Calculations on the (10-2) face of BeZnGa$_2$As$_2$Te$_2$ (#3) with r2SCAN yield a surface energy per unit area of 0.53 J m-2.
Calculations on CrRe$_3$N$_2$ (#187) (NM calculation) with r2SCAN yield a ρ$_{calc}$ of 16.29 g/cm3, an E$_{coh}$ of 6.16 eV per atom and a DOS(E$_F$) of 0.56 per eV per atom.
Calculations on YIn$_7$O$_{12}$ (#148) with r2SCAN yield a bulk modulus B of 171 GPa.
Calculations on Ba5Ir6B6 (I4/mmm) with r2SCAN+rVV10 yield a largest local moment of 0.13 Bohr magnetons, a magnetization of 0.02 T and a spin polarization ratio at the Fermi energy (absolute value) of 11 %.